Simulation summary

the rhombohedral AuMn2N (11-20) surface [R-3m] (5.7 Å film) was studied in HSE06 hybrid DFT (remark: doubtful: it includes the strain energy of another functional's geometry), where its γ_surf equals 1.12 J/m².

Within r²SCAN+SOC, the tetragonal PbSrSe2 (110) surface [P4/mmm] (15.4 Å film) (remark: doubtful: it includes the strain energy of another functional's geometry) is found to have a γ_surf of 0.22 J/m².